Computed values

We ran r2SCAN on B2 La3 (space group Pm, monoclinic) and found that its enthalpy of formation is -0.22 eV atom⁻¹.
When Bi25FeO40 (space group P23) is calculated with r2SCAN+U, the enthalpy of formation is -1.36 eV atom⁻¹.
When Cu1 Ge3 Pt3 Sn1 (space group Pm, monoclinic) is calculated with r2SCAN+rVV10, the enthalpy of formation is -0.33 eV atom⁻¹.
We ran HSE06 on Cs23Ti12O35 (space group P1) and found that its enthalpy of formation is -2.45 eV atom⁻¹.
We ran r2SCAN on rocksalt TaC and found that its enthalpy of formation is -0.69 eV atom⁻¹. Experimentally, it has a formation enthalpy of -150.7 kJ/mol (fcc, 298 K).
When S3 Sb1 Y2 (space group P-3m1, trigonal) is calculated with r2SCAN+rVV10, the enthalpy of formation is -1.91 eV atom⁻¹.
When Mg3 O4 V1 (space group Pm-3m, cubic) is calculated with r2SCAN+U, the enthalpy of formation is -2.80 eV atom⁻¹.
When Li4 Mo5 N12 V3 (space group P321, trigonal) is calculated with r2SCAN, the enthalpy of formation is -0.92 eV atom⁻¹.
When O5 Sn1 Ti2 (space group P2_1/m, monoclinic) is calculated with r2SCAN+rVV10, the enthalpy of formation is -2.87 eV atom⁻¹.
When Ir1 La1 S3 (space group Pnma, orthorhombic) is calculated with r2SCAN, the enthalpy of formation is -1.50 eV atom⁻¹.
When B6 H24 La1 Sc1 (space group Fm-3, cubic) is calculated with r2SCANh, the enthalpy of formation is -0.32 eV atom⁻¹.
We ran r2SCAN+rVV10 on Ca5CAs2 (space group P21/c) and found that its enthalpy of formation is -0.90 eV atom⁻¹.
When Cr1 Cu5 Fe1 O13 Sc5 (space group P3m1, trigonal) is calculated with r2SCAN+U, the enthalpy of formation is -2.53 eV atom⁻¹.
When Ge5 Sn12 (space group Fd-3m, cubic) (no spin) is calculated with r2SCAN, the enthalpy of formation is 0.07 eV atom⁻¹.
When La1 Mn2 Si2 (space group I4/mmm, tetragonal) is calculated with r2SCAN, the enthalpy of formation is -0.63 eV atom⁻¹.
We ran r2SCAN on Ba2 Mg1 N3 Sm1 (space group C2/m, monoclinic) and found that its enthalpy of formation is -0.84 eV atom⁻¹.
When B18 Cr1 Hf8 (space group R-3m, rhombohedral) is calculated with r2SCAN, the enthalpy of formation is -0.96 eV atom⁻¹.
We ran r2SCAN on C1 Ca1 F1 Sb1 (space group C2/m, monoclinic) and found that its enthalpy of formation is -1.62 eV atom⁻¹.
We ran r2SCAN on O5 Sc1 Sr4 (space group P-3m1, trigonal) and found that its enthalpy of formation is -2.91 eV atom⁻¹.
When Ba3 K2 Nb2 O13 Re2 (space group C2/m, monoclinic) is calculated with r2SCAN, the enthalpy of formation is -2.52 eV atom⁻¹.
We ran r2SCAN on Co1 Ga1 Ge2 (space group Cmcm, orthorhombic) and found that its enthalpy of formation is 0.15 eV atom⁻¹.
We ran r2SCAN on LiCoMn2S4 (space group I-42m) and found that its enthalpy of formation is -0.96 eV atom⁻¹.
When Mg2 O4 S2 (space group P2_1/c, monoclinic) is calculated with r2SCAN+rVV10, the enthalpy of formation is -1.99 eV atom⁻¹.
We ran r2SCAN+rVV10 on Ag2 Nb2 S5 (space group P-3m1, trigonal) and found that its enthalpy of formation is -0.77 eV atom⁻¹.